DFT results

DFT-r2SCAN predicts that Sc2Cu2Si3 in No. 63 has an absorptive part ε_2 of the interband dielectric function averaged from 800 to 2500 nm of 27.
DFT-r2SCAN predicts that VGeSb in No. 129 has an absorptive part ε_2 of the interband dielectric function averaged from 800 to 2500 nm of 16.
DFT-r2SCAN predicts that Ti2NbC2 in No. 15 has an absorptive part ε_2 of the interband dielectric function averaged from 800 to 2500 nm of 24.
r²SCAN+rVV10 gives Y6GaTe5 in No. 12 an absorptive part ε_2 of the interband dielectric function averaged from 800 to 2500 nm of 6.7.
r²SCAN+rVV10 gives MnH2Te2 in No. 12 an absorptive part ε_2 of the interband dielectric function averaged from 800 to 2500 nm of 9.7.
DFT-r2SCAN gives Sc4CSeS2 in No. 10 an absorptive part ε_2 of the interband dielectric function averaged from 800 to 2500 nm of 11.
DFT-r2SCAN gives YZr2P3 in No. 71 an absorptive part ε_2 of the interband dielectric function averaged from 800 to 2500 nm of 15.
DFT-r2SCAN predicts that Ti2Ir2In in No. 127 has an absorptive part ε_2 of the interband dielectric function averaged from 800 to 2500 nm of 33.